At the GW (G₀W₀@r2SCAN) level, HfS2 (R-3m) (-0.5% uniaxial strain parallel to [0001]) shows a computed smallest direct gap of 3.358 eV.
According to HSE06, MgHg4STe4 (Imm2) has a computed smallest direct gap of 0.310 eV and a hole mass (harmonic mean over directions) of 0.088 m_e.
At the r2SCAN level, Cs2NaGaBr6 (Fm-3m) shows a computed smallest direct gap of 2.009 eV.
According to TM, ZnCd3Te4 (P3m1) has a computed smallest direct gap of 1.006 eV.
According to vdW-DF2, B2NP (P-4m2) (+2.4% biaxial strain in the (110) plane, other dimensions held) has a computed smallest direct gap of 1.920 eV.
According to BLYP, Al4GaNPAs3 (Cm) has a computed smallest direct gap of 0.603 eV.
At the revPBE0 level, Ga3B2P5 (Imm2) shows a computed smallest direct gap of 2.374 eV.
As measured, SnS2 (CdI2 type (C6), P-3m1) has a smallest direct gap of 2.88 eV (direct transition, optical absorption). According to r2SCAN0, 4H-SnS2 (P63mc) has a computed smallest direct gap of 3.313 eV.